Calculated properties

| formula | space group | theory | compression modulus [GPa] |
|---|---|---|---|
| BiCs<sub>2</sub>H | No. 107 | r2SCAN | 8 |